| Formula | Symmetry | Case | Functional | Difference between the largest and the smallest expansion along the cell's axes, from 300 K to 1600 K, in dynamics under a universal potential [10⁻⁶/K] |
|---|---|---|---|---|
| rhombohedral lutetium indium zirconium nitride (Lu27In7ZrN35) | R3 | temperature: 1600 | PET-MAD | 0.7 |
| tetragonal intermetallic TiNbAl2 | I4/mmm | temperature: 1600 | PET-MAD | 2.2 |
| hexagonal strontium zinc silicide (SrZnSi) | P6_3/mmc | temperature: 1600 | PET-MAD | 5.5 |
| monoclinic aluminum oxide (Al13O20) | C2/m | temperature: 1600 | PET-OMat | 4.7 |